Within DFT-r2SCAN, the (210) surface of B2 IrAl (space group Pm-3m) is found to have a surface energy per unit area of 2.4 J/m^2.
Ba6TeO6(O2)3 (space group R-3) was studied in DFT-r2SCAN, where its density ρ equals 5.44 g cm⁻³, its decomposition energy ΔE_d (compound minus competing phases) equals 149 meV atom⁻¹ and its crystal binding energy relative to isolated atoms equals 4.71 eV per atom.
Within VASP (PBEsol with hybrid band edges), Be-doped GaAs (10^20.5 cm⁻³) grown at 900 °C with an anion share of 0.7 (remark: in holes, at the solubility limit) is found to have a log₁₀(doping limit/cm⁻³) of 20.26.
beryllium orthosilicate (space group I-42d, no. 122) was studied in DFT-r2SCAN, where its shear elastic modulus equals 128 GPa and its tensile modulus equals 317 GPa. In the lab, Be2SiO4 (phenacite, R-3) shows a shear modulus of 98.9 GPa (single crystal, 298 K, isotropic average).
dicopper antimonide (space group P4/nmm, no. 129) was studied in DFT-PBE, where its E_form equals 0.0 eV per atom. As measured, it has a formation enthalpy of -11.7 kJ/mol (298 K).
Within r2SCAN+rVV10, the (001) face of Cl5GeY (space group P2_1/m, no. 11) is found to have a depth of the valence band maximum below the vacuum level in semilocal DFT of 6.55 eV and an electron affinity E_ea calculated with a semilocal XC functional of 2.31 eV.
Within r2SCAN+rVV10, braggite PdPt3S4 is found to have a net magnetization of 0.0 μB per atom.
Within PBE barriers and bonds in kinetic Monte Carlo, palladium deposited on the (100) surface of rhodium at 410 K and 0.05 monolayers per second is found to have a log10 of the island density in cm⁻² of 12.51 and an exposed seed area fraction after 1 ML of deposition of 16.8 %.